Calculated properties

With HSE06, we obtain for Y2SeS2 (No. 12) (remark: doubtful: it includes the strain energy of another functional's geometry) an Y2Se3–Y2S3 mixing energy (C2/m endmembers as reference) of -2.745 meV per atom.
With HSE06, we obtain for ordered Y2Se0.5S2.5 (No. 8) (remark: doubtful: it includes the strain energy of another functional's geometry) an Y2Se3–Y2S3 mixing energy (C2/m endmembers as reference) of -1.911 meV per atom.